DFT results

With HSE06+D3(BJ), we obtain for TiSn2S2Se4 (space group C2/m) a calculated band gap of 0.56 eV. Calculations on MgCd2STe2 (space group P3m1) with hybrid DFT (HSE06) yield a calculated band gap of 1.33 eV. With r2SCAN+D3(BJ), we obtain for a two-dimensional crystal of Sn2TeSe6 (space group C2/m) (1 layer thick) a calculated band gap of 0.77 eV. Calculations on CoNiW2P4 (space group P-3m1) with hybrid DFT (HSE06) yield a calculated band gap of 0.00 eV. Calculations on Fr2TeS2(110) (space group Cmc21) (19.2 Å thick film) with TASK yield a calculated band gap of 2.27 eV. With r2SCAN+D3(BJ), we obtain for Ta4Ru (space group C2/m) a calculated band gap of 0.00 eV. Calculations on ordered HgS0.5Te0.5(110) (space group I-42d) (4.4 Å thick film) with mBEEF yield a calculated band gap of 1.45 eV. With hybrid DFT (HSE06), we obtain for Y2SSeH2 (space group P-3m1) a calculated band gap of 2.78 eV. Calculations on Mo2AsP2 (space group Cm) with hybrid DFT (HSE06) yield a calculated band gap of 0.00 eV. With HSE12, we obtain for RuCo2Al3(110) (space group P4/mmm) (4.1 Å thick film) a calculated band gap of 0.00 eV. With HSE12s, we obtain for the (010) surface of MgPd3P (space group P21/m) (3.9 Å film) a calculated band gap of 0.00 eV. Calculations on Zr2FeIn(110) (space group P4/mmm) (4.4 Å thick film) with hybrid DFT (HSE06) yield a calculated band gap of 0.00 eV. Calculations on TcP3 (space group Pnma) with hybrid DFT (HSE06) yield a calculated band gap of 0.95 eV. With HISS, we obtain for a (010) film of TiRh2 (about 8 Å thick, with Ni for the outermost Rh) a calculated band gap of 0.00 eV. With HISS, we obtain for FrK2NbO4(100) (space group I-42m) (6.5 Å thick film) a calculated band gap of 5.00 eV. Calculations on MoRu2Co(11-20) (space group P-6m2) (6.7 Å thick film) with DFT-PBEsol yield a calculated band gap of 0.00 eV. With hybrid DFT (HSE06), we obtain for Hf2N2Se (space group P63/mmc) a calculated band gap of 1.46 eV. Calculations on ordered InTe0.5Se0.5 (space group Cm) with HISS yield a calculated band gap of 1.46 eV. Calculations on Sc4AsBi3 (space group Cmmm) with v2-sregTM yield a calculated band gap of 0.00 eV. With HSEsol+SOC, we obtain for TaSn2(0001) (space group P6422) (12.3 Å thick film) a calculated band gap of 0.00 eV. Calculations on ScV2Ga4 (space group I4/mmm) with HLE17 yield a calculated band gap of 0.00 eV. Calculations on Pb4Sn4Se2Te5S (space group C2/m) with DFT-PBEsol yield a calculated band gap of 0.00 eV. Calculations on Hf2TaSSe5 (space group Cm) with HSE06+D3(BJ) yield a calculated band gap of 0.00 eV. Calculations on MoRuAl(110) (space group I4mm) (8.3 Å thick film) with HSE12s yield a calculated band gap of 0.00 eV. Calculations on BaLaCuS3(010) (space group P21/m) (8.1 Å thick film) with HSE12s yield a calculated band gap of 2.58 eV. Calculations on Mg2YAu2(100) (space group I4/mmm) (8.1 Å thick film) with WC yield a calculated band gap of 0.00 eV. With hybrid DFT (HSE06), we obtain for MgTiAuAg(110) (space group F-43m) (6.8 Å thick film) a calculated band gap of 0.00 eV. Calculations on V2AuS4 (space group Imm2) with vdW-DF3-opt1 yield a calculated band gap of 0.00 eV. With HSE12s+SOC, we obtain for TiTaAlN(11-20) (space group P-6m2) (4.5 Å thick film) a calculated band gap of 0.00 eV. With EV93, we obtain for the (11-20) surface of Al4PAsSb2 (space group P3m1) (6.2 Å film) a calculated band gap of 0.81 eV. With HISS, we obtain for a thin (110)-oriented layer of PdNi4 (thickness ≈ 9 Å, indexed as {100} in the underlying cubic cell) a calculated band gap of 0.00 eV. Calculations on Ti6RhCu(100) (space group I4/mmm) (6.4 Å thick film) with hybrid DFT (HSE06) yield a calculated band gap of 0.00 eV.